According to r²SCAN+rVV10, H2O adsorbed on a full inhibitor layer of 2,2,6,6-tetramethyl-3,5-heptanedione (enol) (bound by Hthd + OH* → C11H19O2* + H2O; 1.7 per nm²) on amorphous HfO$_2$ film surface with an areal OH density of 6.7/nm² (1.19 nm² cell) (remark: this method missed its lab check on layers' densities and losses; one patch of a glass that a learned potential made) has an energy change on adsorption of the intact molecule (negative if bound) of -1.15 eV.